Calculated properties

1. 3C-SiC (space group F-43m), Ag on Si's site, in its lowest form at each charge: HSE (remark: the spin is unsure; not checked against measurements) change in charged-state formation energy at EF = VBM, q = -1, hydrostatic ΔV/V = -1.5% 200 meV, change in charged-state formation energy at EF = VBM, q = -1, hydrostatic ΔV/V = +1.5% -197 meV, E_f(ε) − E_f(0) for charge state q = -1 with EF at the VBM, biaxial strain ε = -2% in the (001) plane, most favorable orientation 127 meV, E_f(ε) − E_f(0) for charge state q = -1 with EF at the VBM, biaxial strain ε = +2% in the (001) plane, most favorable orientation -584 meV, formation energy at -1% strain under [110] uniaxial stress relative to the unstrained crystal, charge state -1, energetically most favourable orientation, Fermi level at the valence band maximum -8 meV, formation energy at +1% strain under [110] uniaxial stress relative to the unstrained crystal, charge state -1, energetically most favourable orientation, Fermi level at the valence band maximum -188 meV
2. SiH2Cl2* dissociation to SiHCl2* + H* on the (10-12) face of Si-terminated TaSi2 carrying 3.9 N(CH3)2 per nm², surface cell area 1.53 nm²: optB88-vdW//rev-vdW-DF2 (remark: not checked against measurements; an adsorbed state may be short-lived; it may split as it lands; the layer rearranges into a higher form than its reference, and a lower one may exist; the surface itself rearranges) reaction energy with each species adsorbed separately -0.11 eV
3. AlCl3 on Al-terminated RuAl(100) with 5.6 Cl atoms per nm² preadsorbed, surface cell area 1.07 nm²: r²SCAN+rVV10//rev-vdW-DF2 (remark: the same calculation in rev-vdW-DF2 missed its lab check on clean surfaces; the search may have missed a lower arrangement of the layer) energy of adsorption (negative = exothermic) -2.27 eV, weakening of adsorption relative to the clean surface (positive if weaker) 0.39 eV
4. HfO2/SiO2/strained-Si0.75Ge0.25(001) stack (Si in-plane lattice parameter), O atom (bonded to 2 Si at 1.61 to 1.63 Å with an angle of 148°; 2.1 Å from the defect's centre; at the Si0.75Ge0.25/SiO2 interface at the channel's lower face) at a Si dangling bond (backed by two Ge and one O) with added Cl (charge 0; 0.5 Å into the amorphous SiO2 from the Si0.75Ge0.25/SiO2 interface at the channel's lower face) in a stack: HSE06 ΔSCF (remark: atoms' shifts narrowly missed their lab check; one small model of the interface; the alloy is an ordered stand-in) O 1s core-level shift relative to the mean binding energy inside the defect-free amorphous SiO2 on the channel's upper face -1.11 eV
5. β-Si3N4(0001) slab capped with 6.0 NH2/nm² and 6.0 NH/nm², etch step (*N)2SiF2 + HCl(g) + NH3(g) → (*N)SiClF2 + *NH + NH3(g) (HCl breaking the Si-N back bond, with NH3 as the proton's relay; once the site has reacted with 1 HF; the site also has a dative bond to *NH2), 1.50 nm² surface cell: RPBE//r²SCAN+rVV10 (remark: not checked against measurements; a proton is already shared or passed in the adsorbed state) pre-reaction coadsorption energy of the two molecules (negative values indicate binding) -0.73 eV
6. bare (111)-oriented Cu2O surface, recoil ejection of O from the surface, PKA: O with 3 O–Cu bonds to the surface, depth from topmost atom: 0.01 Å, direction: outward normal, cell: 1.24 nm², temperature: 0 K: HSE06 on r²SCAN geometries (remark: not checked against measurements) energy required to fully detach neutral O without re-optimisation of any atomic positions 6.21 eV
7. model 4 of SiO2 on polar 4H-SiC surfaces, regular C-C bond with added NH (charge +1; spin moment 1 μB; 0.1 Å into the 4H-SiC from the interface at the Si face (0001) of 4H-SiC; nearest its centre are C at 0.8 Å, N at 0.9 Å and H at 1.3 Å) in a stack: PBEsol on HSE06 geometries (remark: atoms' shifts narrowly missed their lab check; one small model of the interface; a bond of the stack has broken; the named bond stays whole, and another breaks) initial-state C 1s binding energy shift due to the defect, for a single atom 0.8 Å from the defect centre 2.02 eV, initial-state C 1s binding energy shift due to the defect, for a single atom 1.5 Å from the defect centre 0.83 eV, initial-state C 1s binding energy shift due to the defect, for a single atom 2.3 Å from the defect centre 0.80 eV, initial-state contribution to the defect-induced Si 2p binding-energy shift ΔEB of an individual atom 2.6 Å from the defect center (algebraically lower of 2 distinct shifts at that distance) 0.61 eV, defect-induced ΔEB(Si 2p) (initial state, one atom 2.6 Å from the defect center, higher of 2 distinct values there) 0.74 eV, initial-state O 1s binding energy shift due to the defect, for a single atom 2.7 Å from the defect centre 0.71 eV
8. 2×1-reconstructed Si(100) surface with each dimer atom capped by a single hydrogen atom, reaction Si-H* + BMe3 → Si-BMe2* + CH4 (ligand exchange on a hydrogen-ended surface), 1.18 nm² supercell: transition-state theory on rev-vdW-DF2//r²SCAN+rVV10 (remark: not checked against measurements) log10 of the reaction rate per free site (s⁻¹) from the gas phase at 1 Torr and 100 °C -9.4, log10 of the reaction rate per free site (s⁻¹) from the gas phase at 1 Torr and 200 °C -7.4, log10 of the reaction rate per free site (s⁻¹) from the gas phase at 1 Torr and 300 °C -6.1, log10 of the reaction rate per free site (s⁻¹) from the gas phase at 1 Torr and 400 °C -5.2, log10(k/s⁻¹) from the adsorbed state at 100 °C -2.3, log10(k/s⁻¹) from the adsorbed state at 200 °C 0.4
9. monoclinic HfO2, Hf-site La paired with Hf-site Ta (LaHf–TaHf), charge +1, spin 1/2, about C1 symmetry, nucleus: Hf with 7 O at 2.03 to 2.28 Å, 3.89 Å from the atom with the most spin: HSE Voronoi spin population of the atom 0.004 electrons, net p-electron spin within the atom's projector augmented-wave sphere 0.001 electrons, d contribution to the site's PAW-sphere spin magnetisation 0.002 electrons
10. wurtzite AlN, H at an interstitial site paired with a native N interstitial (H_{i}–N_{i}), charge +1, C1 symmetry, local vibrational mode: the 3rd highest of 4, mainly a stretch of N-N: PBEsol at r²SCAN's lattice harmonic vibrational frequency 1257 1/cm
11. aqueous redox couple [TeO2F(OH)3]²⁻/[TeO2F(OH)]²⁻, written as [TeO2F(OH)3]²⁻ + 2 H⁺ + 2 e⁻ ⇌ [TeO2F(OH)]²⁻ + 2 H2O: DLPNO-CCSD(T)/CBS//B3LYP-D4 plus ωB97M-V/SMD solvation with no outer waters (remark: the same calculation in ωB97M-V/SMD missed its lab check; the method's mean absolute error on like measurements is 0.29 V) standard half-cell reduction potential versus SHE 1.00 V
12. cleavage of the Sc-O bond in Sc(OH)2(H2O)-OSi(OH)3 (a model cluster for Sc silicate) by aqueous HF, 1 M etchant, 3 more waters treated explicitly, bond from the metal to the incoming group forms first: PBE0-D3(BJ)/SMD//B3LYP-D4 (remark: this method missed its lab check; includes the metal's uptake of water; the metal may hold too few waters; forms with a further bridge, which can be much lower, were left out) reactant-complex free energy at 25 °C, referenced to the free reactants -57.2 kJ/mol, G(TS1) − G(separated reactants) for Sc–F formation at 25 °C -34.6 kJ/mol, Gibbs free energy change from the separated reactants to the bond-intact intermediate bearing a new non-water ligand on the metal center at 25 °C -81.6 kJ/mol, Gibbs free energy of TS2 (Sc–O bond cleavage) relative to the separated reactants at 25 °C -29.2 kJ/mol, Gibbs energy ΔG of the post-reactive complex relative to the reactants at infinite separation (25 °C) -68.8 kJ/mol
13. gas-phase reaction NbCl5 + CH3CH2OH → Nb(CH3CH2O)Cl4 + HCl: transition-state theory with Eckart tunneling on PBE0-D3(BJ)//ωB97X-D3(BJ) (remark: the same calculation in ωB97M-V missed its lab check on rates; overstated, as the saddle lies below the reactants) log₁₀ of the rate coefficient in cm³ molecule⁻¹ s⁻¹ at 100 °C in the high-pressure limit -13.6, log₁₀ of the rate coefficient in cm³ molecule⁻¹ s⁻¹ at 200 °C in the high-pressure limit -13.8, log₁₀ of the rate coefficient in cm³ molecule⁻¹ s⁻¹ at 300 °C in the high-pressure limit -13.9, log₁₀ of the rate coefficient in cm³ molecule⁻¹ s⁻¹ at 400 °C in the high-pressure limit -14.0
14. sphalerite (ZnS), Zn-site Ag paired with H at an interstitial site (Ag_{Zn}–H_{i}), charge 0, C3v symmetry, local vibrational mode: the 2nd highest of 4, a bend or wag of H across its bond to S, 2-fold degenerate: HSE06 at r²SCAN's lattice harmonic vibrational frequency (64-site supercell, single k-point) 500 1/cm
15. NbP (space group I41md), NbAs-type structure, in tension along [001], other stresses relaxed: r²SCAN energy relative to the unstrained structure at 1% tensile strain 1.1 meV per atom, energy relative to the unstrained structure at 2.5% tensile strain 6.6 meV per atom, energy relative to the unstrained structure at 5% tensile strain 25.3 meV per atom, energy relative to the unstrained structure at 7.5% tensile strain 54.5 meV per atom, energy relative to the unstrained structure at 10% tensile strain 92.9 meV per atom, energy relative to the unstrained structure at 12.5% tensile strain 139.5 meV per atom
16. ZrB2 (space group P6/mmm), added Sn atom, occupying a B site after displacing its B atom: r²SCAN local magnetic moment on Sn 0 μ_B, relaxation volume 32.2 Å3, d_min(Sn-B) 2.13 angstrom, d_min(Sn-Zr) 2.68 angstrom